Computed values

At the r²SCAN+rVV10 level, a surface O atom (bonded to H and 2 Hf; 0.5 Å below the adsorbate-free surface's top heavy atom) beside reacted HCl (split into Cl (on Hf) and H (on O)) on bare, unpassivated amorphous HfO₂ (surface coverage 0.84 nm⁻²) (remark: one small patch, and a learned potential made the glass; other products may be lower) shows a bond length O-H of 0.96 Å, a shortest bond length O-Hf of 2.17 Å and a longest bond length O-Hf of 2.18 Å.